First-principles data

## Ag2MgSiSe4 (I-42m, #121)
r²SCAN+rVV10 results
ΔH_f: -0.57 eV atom⁻¹